| crystal | system | theory | remark | Φ$_{bare}$ [eV] |
|---|---|---|---|---|
| clean Cu(111) | ordered monolayer of the thiol C18H38S (R-SH → RS* + ½ H2, R = octadecyl), molecular coverage 5.21 nm⁻², 2 per periodic cell | BEEF-vdW on rev-vdW-DF2 geometries | not checked against measurements | 4.99 |